DFT results

Compound & Space group & Case & Functional & Remark & Result \\
\hline
monoclinic Zr6CN5 & #12 & - & PBE & - & density of states within about 0.4 eV of the Fermi level 0.282 states/eV per atom \\
PbSi3C2Ge2 & P3m1 & on the lattice of SnSi3C2Ge2 & LDA & - & density of states within about 0.4 eV of the Fermi level 0.250 states/eV per atom \\
monoclinic rhenium molybdenum telluride (ReMoTe4) & #6 & - & rVV10 & - & density of states within about 0.4 eV of the Fermi level 0.484 states/eV per atom \\
orthorhombic hafnium titanium tungsten oxide (Hf2TiWO8) & #47 & +0.8% [100] uniaxial strain & PBEsol & - & density of states within about 0.4 eV of the Fermi level 0.372 states/eV per atom; spin polarisation near the Fermi level 22.79 %; largest spin moment on one atom 0.589 μB; energy relative to the unstrained cell 0.706 meV/atom; uniaxial stress, positive in tension 2.636 GPa \\
monoclinic Mg10Al3In intermetallic & #8 & - & PBEsol & - & density of states within about 0.4 eV of the Fermi level 0.380 states/eV per atom \\
cubic rubidium osmium oxide (RbOs2O6) & #227 & - & PBEsol & - & density of states within about 0.4 eV of the Fermi level 0.616 states/eV per atom \\
trigonal SnSi5C4Ge2 & #156 & -1.5% biaxial strain parallel to (10-10) & GFN1-xTB (tight binding) & - & density of states within about 0.4 eV of the Fermi level 0.080 states/eV per atom; energy relative to the unstrained cell 5.698 meV/atom; mean in-plane stress, positive in tension -4.189 GPa \\
hexagonal tantalum niobium phosphide (TaNb5P6) & #174 & - & PBEsol & doubtful & density of states within about 0.4 eV of the Fermi level 0.407 states/eV per atom \\
Hf4AuMgAl6 & C2/m & - & PBE & - & density of states within about 0.4 eV of the Fermi level 0.569 states/eV per atom \\
monoclinic ruthenium cobalt nickel silicide (RuCoNi2Si8) & #8 & +1% [100] uniaxial strain & PBEsol & - & density of states within about 0.4 eV of the Fermi level 0.273 states/eV per atom; energy relative to the unstrained cell 0.829 meV/atom; uniaxial stress, positive in tension 2.095 GPa \\
cubic vanadium niobium carbide (VNbC2) & #227 & - & WC & - & density of states within about 0.4 eV of the Fermi level 0.451 states/eV per atom \\
rhombohedral cobalt nickel silicide (CoNi4Si10) & #166 & +1.5% strain along the [0001] axis, no transverse cell relaxation & rev-vdW-DF2 & - & density of states within about 0.4 eV of the Fermi level 0.251 states/eV per atom \\